{"compound": "amorphous Ga2O3 (a-Ga2O3)", "system": "Ga atom (bonded to 5 O; to 6 O without the defect; 2.27 Å from the defect) at interstitial H (charge -1; as a hydroxyl; nearest metals Ga at 2.3 Å, Ga at 2.3 Å, Ga at 2.4 Å, Ga at 2.5 Å and Ga at 2.9 Å)", "method": "HSE06 on r2SCAN geometries", "remark": "such values missed their lab check; a learned potential made the glass; metals trap two of the electrons; includes a lasting rearrangement of the glass", "⁷¹Ga C_Q [MHz]": 18.9}
{"compound": "amorphous In-Ga-O with In:Ga = 1:5", "system": "Ga atom (bonded to 5 O at 1.85 to 2.12 Å), pristine structure from quench run 3", "method": "LAK on r2SCAN geometries", "remark": "such values missed their lab check; a learned potential made the glass; the sign means little, as η is near 1", "⁷¹Ga C_Q [MHz]": 16.6}
{"compound": "amorphous phase of In-Ga-Zn-O with 1:4:1 cation stoichiometry", "system": "Ga atom (bonded to 4 O; 3.59 Å from the defect) at an O vacancy holding two H (charge +2; as one H on metal and a hydroxyl; the missing O was bonded to 1 In, 1 Ga and 1 Zn; nearest metals Ga at 2.1 Å, Zn at 2.2 Å, In at 2.7 Å, Ga at 2.8 Å and Zn at 3.1 Å)", "method": "DFT-r2SCAN", "remark": "such values missed their lab check; a learned potential made the glass", "⁷¹Ga C_Q [MHz]": 15.1, "asymmetry ηQ of the quadrupole coupling tensor": 0.89}
{"compound": "amorphous Ga-Zn-O with Ga:Zn = 1:1", "system": "Ga atom (neighbours O at 1.82, 1.85 and 1.86 Å; H at 1.65 Å; nearest metal Zn at 3.03 Å; 1.65 Å from the defect) at an O vacancy holding one H (charge +1; as H on metal; the missing O was bonded to 2 Ga and 1 Zn; nearest metals Zn at 1.9 Å, Ga at 2.0 Å, Ga at 3.1 Å, Zn at 3.3 Å and Zn at 3.5 Å)", "method": "LAK on r2SCAN geometries", "remark": "such values missed their lab check; a learned potential made the glass", "⁷¹Ga C_Q [MHz]": -9.1, "asymmetry ηQ of the quadrupole coupling tensor": 0.34}
{"compound": "amorphous InGaZnO4 quenched at 3 K/ps", "system": "Ga atom (bonded to 4 O; 3.27 Å from the defect) at an O vacancy with one H 4.4 Å away (charge +1; as H on metal; the missing O was bonded to 2 Ga and 1 Zn; the metals nearest to the vacant site are Ga at 1.8 Å, Ga at 2.0 Å, Zn at 2.7 Å, Zn at 2.9 Å and Zn at 3.2 Å)", "method": "DFT-r2SCAN", "remark": "such values missed their lab check; a learned potential made the glass", "⁷¹Ga C_Q [MHz]": 14.7, "asymmetry ηQ of the quadrupole coupling tensor": 0.87}
{"compound": "amorphous Ga-Zn-O with Ga:Zn = 5:1", "system": "Ga atom (with a share of the trapped electrons; neighbours O at 1.88, 1.90 and 1.97 Å; nearest metal Ga at 2.49 Å; 1.21 Å from the defect) at an O vacancy (charge 0; the missing O was bonded to 3 Ga; nearest metals Ga at 1.2 Å, Ga at 1.7 Å, Ga at 2.6 Å, Ga at 3.1 Å and Ga at 3.1 Å)", "method": "HSE06 on r2SCAN geometries", "remark": "such values missed their lab check; a learned potential made the glass; includes a lasting rearrangement of the glass", "⁷¹Ga C_Q [MHz]": 27.3, "asymmetry ηQ of the quadrupole coupling tensor": 0.73}
{"compound": "amorphous Ga-Zn oxide (Ga:Zn = 2:1)", "system": "Ga atom (bonded to 4 O at 1.81 to 1.87 Å) (the 2nd highest in coupling of 3 such), defect-free, quenched sample 3", "method": "r2SCAN with semicore states", "remark": "such values missed their lab check; a learned potential made the glass", "⁷¹Ga C_Q [MHz]": 16.3}
{"compound": "amorphous In-Ga-O with In:Ga = 2:1", "system": "Ga atom (bonded to 5 O; 2.84 Å from the defect) at interstitial H (charge +1; as a hydroxyl; nearest metals Ga at 2.2 Å, Ga at 2.5 Å, In at 2.7 Å, In at 2.8 Å and Ga at 2.8 Å)", "method": "HSE06 on r2SCAN geometries", "remark": "such values missed their lab check; a learned potential made the glass", "⁷¹Ga C_Q [MHz]": -25.1}
{"compound": "amorphous phase of In-Ga-Zn-O with 3:2:1 cation stoichiometry", "system": "Ga atom (bonded to 4 O; 2.92 Å from the defect) at interstitial H (charge -1; as H on metal; nearest metals Ga at 1.6 Å, Zn at 1.8 Å, Ga at 2.9 Å, Ga at 3.2 Å and In at 3.4 Å)", "method": "DFT-r2SCAN", "remark": "such values missed their lab check; a learned potential made the glass; usually not the lowest form at this charge", "⁷¹Ga C_Q [MHz]": 12.3, "asymmetry ηQ of the quadrupole coupling tensor": 0.44}
{"compound": "amorphous phase of In-Ga-Zn-O with 2:3:1 cation stoichiometry", "system": "Ga atom (bonded to 4 O; 1.71 Å from the defect) at an O vacancy holding one H (charge +1; as H on metal; the missing O was bonded to 2 Ga and 1 Zn; nearest metals Ga at 1.7 Å, Ga at 1.7 Å, Zn at 2.6 Å, Ga at 3.5 Å and Zn at 3.5 Å)", "method": "DFT-r2SCAN", "remark": "such values missed their lab check; a learned potential made the glass; includes a lasting rearrangement of the glass", "⁷¹Ga C_Q [MHz]": 10.9, "asymmetry ηQ of the quadrupole coupling tensor": 0.26}
{"compound": "amorphous phase of In-Ga-Zn-O with 1:2:1 cation stoichiometry", "system": "Ga atom (bonded to 4 O; 3.00 Å from the defect) at an O vacancy holding two H (charge 0; as two H on metals; the missing O was bonded to 2 Ga and 1 Zn; nearest metals Ga at 1.7 Å, Zn at 2.6 Å, Ga at 2.6 Å, Ga at 3.1 Å and Ga at 3.1 Å)", "method": "DFT-r2SCAN", "remark": "such values missed their lab check; a learned potential made the glass; includes a lasting rearrangement of the glass", "⁷¹Ga C_Q [MHz]": 7.5, "asymmetry ηQ of the quadrupole coupling tensor": 0.84}
{"compound": "amorphous Ga-Zn-O with Ga:Zn = 1:5", "system": "Ga atom (bonded to 4 O at 1.82 to 1.87 Å), pristine structure from quench run 7", "method": "r2SCAN with semicore states", "remark": "such values missed their lab check; a learned potential made the glass; the sign means little, as η is near 1", "⁷¹Ga C_Q [MHz]": -8.8}
{"compound": "amorphous In-Ga-O with In:Ga = 1:2", "system": "Ga atom (bonded to 5 O; 2.63 Å from the defect) at an O vacancy (charge 0; the missing O was bonded to 2 Ga; nearest metals Ga at 1.6 Å, Ga at 1.7 Å, Ga at 2.6 Å, In at 3.3 Å and In at 3.5 Å)", "method": "HSE06 on r2SCAN geometries", "remark": "such values missed their lab check; a learned potential made the glass", "⁷¹Ga C_Q [MHz]": 17.7}
{"compound": "amorphous Ga-Zn-O with Ga:Zn = 1:2", "system": "Ga atom (bonded to 4 O; 3.14 Å from the defect) at an O vacancy (charge +2; the missing O was bonded to 4 Zn; nearest metals Zn at 2.2 Å, Zn at 2.6 Å, Zn at 2.8 Å, Ga at 3.1 Å and Zn at 3.3 Å)", "method": "LAK on r2SCAN geometries", "remark": "such values missed their lab check; a learned potential made the glass; includes a lasting rearrangement of the glass", "⁷¹Ga C_Q [MHz]": 17.9}